First-principles data

Compound; Symmetry; Case; Theory; Remark; Result
trigonal TiVMo2N4; P3m1, No. 156; in the ZrVMo2N4 lattice; PBEsol+DMFT; -; "maximum long-time d-shell magnetic moment in the paramagnetic phase 0.627 μB; largest instantaneous d-shell moment m_inst 1.844 μB; quasiparticle mass enhancement factor m*/mb 1.523"
TlLi2BiCl6; R-3; -; GGA-PBEsol; -; calculated direct band gap 3.107 eV
monoclinic Mo5Ni2; C2/m, No. 12; -; CHGNet 0.3.0 (machine-learned potential); doubtful: it relaxed to a cell whose proportions differ from the given one's by over 8%; mean atomic volume 14.5 Å³ per atom
tetragonal BaBiSe2F; P4/nmm, No. 129; +1.5% strain along the [110] axis, no transverse cell relaxation; GW (G0W0 from r²SCAN); -; calculated direct band gap 1.141 eV
L12 TiCo3; Pm-3m; -1.5% uniaxial strain along [111]; LDA; -; calculated energy band gap 0.00 eV
tetragonal Na3Ga; P4/mmm, No. 123; -; MS-B86bl; -; mean atomic volume 29.7 Å³ per atom
spinel zirconium(IV) nitride; -; -; LAK; doubtful: it includes the strain energy of another functional's geometry; energy relative to the I-43d phase -89.49 meV atom⁻¹
orthorhombic Rb4ZrTiP4; I222, No. 23; -; GGA-PBEsol; -; calculated energy band gap 0.54 eV
cubic PdFe15; Pm-3m, No. 221; -; GGA-PBEsol; -; "density of states within about 0.4 eV of the Fermi energy 0.951 states/eV per atom; spin polarization ratio near the Fermi energy 13.38 %; highest spin moment of any atom 2.401 μB"
tetragonal PdAu4Ag3; I4/mmm, No. 139; -; r²SCAN; -; density of states within about 0.2 eV of the Fermi energy 0.298 states/eV per atom
hexagonal NiWAs2; P63/mmc, No. 194; -; PET-OMat-S (machine-learned potential); -; "single-crystal elastic constant C44 93.26 GPa; Voigt-Reuss-Hill Poisson ratio ν_VRH 0.300; aggregate compressional wave velocity VP 4.906 km s⁻¹; isotropic aggregate VS 2.620 km s⁻¹; Debye temperature from elastic constants 348.9 K"
tetragonal LaIr2GaSi; I4mm, No. 107; -; AM05; -; density of states within about 0.2 eV of the Fermi energy 0.429 states/eV per atom
Nb3Ru4In; R-3m; -; PET-MAD-S 1.6 (machine-learned potential); -; mean atomic volume 16.1 Å³ per atom
rhombohedral Mg7SnO8; R-3m, No. 166; -; LDA; -; me* 0.84 mₑ
triclinic C12H11Cl3CoN6; P-1, No. 2; at 3 gigapascals; rVV10; -; wavenumber of the lowest-lying optical phonon at the Brillouin zone centre (negative if imaginary) 29.76 1/cm
TeSe3O; P1; +3% biaxial strain in the (001) plane, other dimensions held; DD-r²SCANH; -; calculated energy band gap 1.83 eV
orthorhombic Ag2In4BiSbSe4; C222, No. 21; -; PET-MAD-S 1.6+D3(BJ) (machine-learned potential); -; formation enthalpy -0.33 eV atom⁻¹
tetragonal Nb8Ru; I4/mmm, No. 139; -; GFN1-xTB (tight binding); -; mean atomic volume 18.3 Å³ per atom
trigonal MgCd3Zn2S6; P3m1, No. 156; -; GGA-PBEsol; -; Debye temperature from elastic constants 260.1 K
orthorhombic Ba3MoN3; Cmcm, No. 63; -; HSE; -; density of states within about 0.4 eV of the Fermi energy 0.272 states/eV per atom
tetragonal Nd2MnReSn2; P-4m2, No. 115; -; PBEsol+DMFT; -; "maximum long-time d-shell magnetic moment in the paramagnetic phase 3.160 μB; largest instantaneous d-shell moment m_inst 3.390 μB"
trigonal Zr3SeTe5; P3m1, No. 156; -; mBEEF; doubtful: it includes the strain energy of another functional's geometry; formation enthalpy -1.03 eV atom⁻¹
cubic vanadium dioxide; Pa-3, No. 205; -; PBEsol+DMFT; -; "maximum long-time d-shell magnetic moment in the paramagnetic phase 0.988 μB; largest instantaneous d-shell moment m_inst 1.547 μB; quasiparticle mass enhancement factor m*/mb 6.134"
monoclinic La2AlLuO6; Pm, No. 6; +2% strain along the [001] axis, no transverse cell relaxation; GGA-PBEsol; -; "mean distance to the closest neighbouring atom 2.027 Å; shortest O–neighbor distance in the first coordination shell 1.777 Å; distance from oxygen to the furthest atom in its first coordination sphere 2.461 Å"
rhombohedral Sr2BiI; R-3m, No. 166; P2/m atomic arrangement with 50% mixed pairs; HSE; -; calculated energy band gap 1.56 eV
triclinic C22H12Se4; P-1, No. 2; -; HSE06+D3(BJ); -; calculated energy band gap 2.23 eV
cubic Ba2ScAuSe6; Fm-3m, No. 225; -; r²SCAN; -; density of states within about 0.2 eV of the Fermi energy 0.635 states/eV per atom
AlGaSSe2; P1; -; SG4; -; "hole effective mass mh* harmonically averaged over directions 0.422 mₑ; energy per atom referenced to the Pmm2 atomic arrangement 1.136 meV atom⁻¹"
HgInPSe; R3m; -; PET-OMat-S (machine-learned potential); -; "single-crystal elastic constant C44 19.08 GPa; Voigt-Reuss-Hill Poisson ratio ν_VRH 0.302; aggregate compressional wave velocity VP 3.522 km s⁻¹; isotropic aggregate VS 1.874 km s⁻¹; Debye temperature from elastic constants 204.4 K"
orthorhombic Pb4Sn3S7; Imm2, No. 44; uniaxial [100] strain of -1.5%; r²SCAN; -; "lattice parameter along the a axis 4.113 Å; lattice parameter b 5.914 Å; lattice parameter c 29.51 Å; volumetric mass density 6.521 g cm⁻³; mean distance to the closest neighbouring atom 2.917 Å; shortest Pb–neighbor distance in the first coordination shell 2.943 Å"
monoclinic AgP2VS6; P2/c, No. 13; -; r²SCAN+D3(BJ); -; "density of states within about 0.4 eV of the Fermi energy 0.253 states/eV per atom; spin polarization ratio near the Fermi energy 65.48 %; highest spin moment of any atom 1.885 μB"
scheelite-type scandium vanadate; -; under biaxial strain of +0.5% in the (001) plane; SevenNet-l3i5 (machine-learned potential); -; "energy relative to the unstrained structure 0.510 meV atom⁻¹; direction-averaged in-plane stress σip (positive for tension) 1.490 GPa"